First-principles data

Q: What does rev-vdW-DF2 give for SiCl2/Ir(111)?
A: The shortest bond from adsorbate Cl to surface Ir is 2.55 Å, the shortest bond from adsorbate Si to surface Ir is 2.32 Å and the longest Cl-Si bond length within the adsorbate is 2.19 Å.